According to r²SCAN, Sc2FeAg (P4/mmm, tetragonal) has a universal anisotropy index of 0.18.

According to r2SCAN shifted to the HSE06 gap, Li4Am(BO3)2 (P42/mnm) has a direct absorption at 589 nm of 8.6 per μm.

At the r2SCAN with HSE06 band edges level, a vanadium dopant on an yttrium site in Cs3Y(PO4)2 (P2_1, monoclinic) (2a site at (0.16, 0.15, 0.66)) shows a zero phonon line (electron capture at charge +1) of 3.64 eV, a relaxation energy (electron capture at charge +1) of 1.17 eV, a mean phonon energy (electron capture at charge +1) of 94 meV, a classical barrier to nonradiative capture (electron capture at charge +1) of 1.31 eV, an emission peak if radiative (electron capture at charge +1) of 2.47 eV and an emission width at 300 K (electron capture at charge +1) of 0.80 eV.

According to r²SCAN, FeRuIrSi (F-43m, cubic) has a universal anisotropy index of 0.24.

According to r2SCAN with HSE06 band edges, a manganese dopant on a cadmium site in HgCd2O3 (R-3m, rhombohedral) (equilibrated with the crystal's decomposition phases) (remark: further charges may be stable) has a formation energy with Fermi level in mid gap of -0.38 eV.

At the HSE level, Zr6BCl14 (Cmce) shows a sizes of the largest moments within atomic spheres (Zr) of 0.10 μB.

According to r2SCAN + SOC, MnPt2Te6 (C2/m, monoclinic) has a magnetic anisotropy constant of 0.79 MJ/m³ and a magnetic anisotropy energy of 1.2 meV per magnetic atom.

At the r²SCAN level, amorphous CoTiB (atomic ratio Co:Ti:B = 60:15:25) (remark: a learned potential made the glass; the density missed its lab check) shows a mean coordination by solid-angle shells of 11.905 and a mean bond length by solid-angle shells of 2.425 Å.

At the r²SCAN level, La2NiAu (Pmc2_1, orthorhombic) shows a field gradient Vzz (Au) of -22.2 ×10²¹ V/m² and a field gradient's asymmetry (Au) of 0.72.

At the HSE level, mercury on the rhodium site in HgRh2Se4 (Fd-3m, cubic) shows a transition level above valence band (0/-1) of 0.39 eV and a transition level below conduction band (0/-1) of 0.56 eV.

At the GW (G0W0 from r2SCAN) level, CdZnO2 (P-4m2) shows a computed least direct gap of 1.53 eV, a computed band gap with spin-orbit coupling of 1.51 eV and a computed least direct gap with spin-orbit coupling of 1.51 eV.

At the r2SCAN + SOC level, MnCoZn2 (I4/mmm) shows a magnetic anisotropy constant of -0.32 MJ/m³ and a magnetic anisotropy energy of -0.052 meV per magnetic atom.

According to r²SCAN, BaMgAuGa2 (Imm2, orthorhombic) has a field gradient Vzz (Au) of 22.1 ×10²¹ V/m², a field gradient's asymmetry (Au) of 0.16, a quadrupole coupling size (Au) of 292 MHz and a highest NQR line (Au) of 147 MHz.

At the r2SCAN + SOC level, AlSiP (R3m, rhombohedral) shows a undoped conductivity over relaxation time (600 K) of 2.3e-05 ×10¹⁸ per Ω m s.

At the r2SCAN + SOC level, CoPdPt (Cmcm) shows a magnetic anisotropy constant of 3.83 MJ/m³, a magnetic anisotropy energy of 1.0 meV per magnetic atom, a magnetic anisotropy field of 12 T, a magnetic hardness parameter of 2.77 and a bound on the energy product of 125 kJ/m³.

According to r2SCAN+rVV10, Ru(0001) on an AlPO4(10−12) substrate has a spacing of 2.06 Å.

According to r²SCAN, Sr2CuAuP2 (P-6m2, hexagonal) has a field gradient Vzz (Au) of 61.4 ×10²¹ V/m², a field gradient's asymmetry (Au) of 0.00, a quadrupole coupling size (Au) of 812 MHz and a highest NQR line (Au) of 406 MHz.

According to HSE06 + SOC, AsSeI (P2_1/c, monoclinic) has a undoped conductivity over relaxation time (900 K) of 4.4e-05 ×10¹⁸ per Ω m s.

At the r2SCAN+U level, GeVO4 (I-4, tetragonal) (at T = 600 K) shows a frequency below which heat is carried in 100 nm grains (50%) of 71 cm-1 and a frequency below which heat is carried in 100 nm grains (90%) of 236 cm-1.

According to r2SCAN+U, Co2FeO4 (P4_122, tetragonal) has an other spins edge below the valence band top of 0.55 eV and an other spins edge above the conduction band bottom of 0.32 eV.

According to r2SCAN + SOC, RbGdW2O8 (C2/c) has an orbital moments (spins along [0.90 0 1], Gd) of 0.015 μB and an orbital moments (spins along b, Gd) of 0.013 μB.

According to r2SCAN+U, Y2MnO4(AsO4) (I-4m2, tetragonal) has a rms displacement at 298 K (O, c) of 0.078 Å and a rms displacement at 298 K (O, perpendicular to c) of 0.099 Å.

At the r²SCAN level, Ir2AuB2 (I4/mmm) shows a quadrupole coupling size (Au) of 146 MHz and a highest NQR line (Au) of 73.2 MHz.

According to r²SCAN, hexagonal InGaO3 (P6_3/mmc, hexagonal) has a thermal expansion at 300 K (a) of 7.7 ppm/K, a thermal expansion at 300 K (b) of 7.7 ppm/K and a thermal expansion at 300 K (c) of 1.5 ppm/K.

According to r2SCAN+rVV10, CdZn4Te4Se (Imm2, orthorhombic) has a rms displacement at 298 K (Cd, a) of 0.138 Å, a rms displacement at 298 K (Cd, b) of 0.136 Å, a rms displacement at 298 K (Cd, c) of 0.133 Å, a rms displacement at 298 K (Zn, a) of 0.126 Å, a rms displacement at 298 K (Zn, b) of 0.124 Å and a rms displacement at 298 K (Zn, c) of 0.128 Å.

At the r2SCAN + SOC level, huntite-type LaFe3(BO3)4 shows an orbital moments (spins along c, Fe) of 0.014 μB and an orbital moments (spins along a, Fe) of 0.015 μB.

According to r²SCAN, 193Ir Mössbauer spectroscopy of Ir4Zn5 (I4/mmm, tetragonal) has a quadrupole splitting (Ir) of 1.05 mm/s, a field gradient Vzz (Ir) of 6.76 ×10²¹ V/m² and a field gradient's asymmetry (Ir) of 0.24.

At the r2SCAN+rVV10 level, CePuPBr2 (P3m1, trigonal) shows a unscreened plasma energy of free electrons of 1.46 eV, a least unscreened plasma energy over polarisations of 0.30 eV, a lowest plasmon of 11.72 eV, a sunlight absorbed by an opaque piece of 71 %, a daylight through a 10 nm film of 74 % and a width of hyperbolic range of 0.00 eV.

According to r2SCAN + SOC, Zr2Cr3Mn (C2/m) has a magnetic anisotropy constant of 0.12 MJ/m³ and a magnetic anisotropy energy of 0.019 meV per magnetic atom.

At the r²SCAN level, RbP4N7 (Pnma, orthorhombic) shows a hole polaron mass of 5.4 m_e.

According to r²SCAN, Ca2PtGe3 (Fmmm, orthorhombic) has a field gradient Vzz (Pt) of 31.6 ×10²¹ V/m² and a field gradient's asymmetry (Pt) of 0.02.

At the r2SCAN + SOC level, hole transport in Ag2PdF6 (P4_2/mnm, tetragonal) (remark: The undoped crystal's own electrons and holes change the coefficient by 10 μV/K or more up to 10¹⁸ per cm³ at 600 K and up to 10²⁰ at 900 K, and the second set's often at heavier doping and lower temperature too. Those values, of which some even have their sign reversed, hang on the gap, and on giving electrons and holes the same relaxation time. r2SCAN usually makes a gap too narrow; The holes are so heavy that they may hop rather than move in bands, which the calculation assumes) shows a Seebeck coefficient at 900 K (doping 1e+19 per cm³) of 44 μV/K.